DFT results

TiPdS2 [R-3m, rhombohedral]
functional: PET-OMat-S (machine-learned potential)
shear modulus (Hill average): 30.82 GPa
Young's modulus (Hill average): 81.69 GPa
elastic constant C11: 102.7 GPa
elastic constant C12: 22.87 GPa
elastic constant C13: 66.35 GPa
elastic constant C33: 321.1 GPa